tetragonal ordered Mg₀.₅Zn₀.₅Te [P4̄m2] by HSE06@PBE => calculated minimum direct band gap 2.413 eV